Calculated properties

## In2AlPSb2 (100) surface (I-4m2, no. 119), 6.6 Å film
hybrid DFT (HSE06) results
calculated band gap: 0.60 eV

## Ba4Bi2S (C2/m), (001) surface, 8.4 Å film
HISS+SOC results
calculated band gap: 0.86 eV

## Pu2Pt (Pnma), (001) surface, 9.2 Å film
hybrid DFT (HSE06) results
calculated band gap: 0.00 eV

## Mo2Ru3Ni (11-20) surface (P3m1, no. 156), 4.1 Å film
hybrid DFT (HSE06) results
calculated band gap: 0.00 eV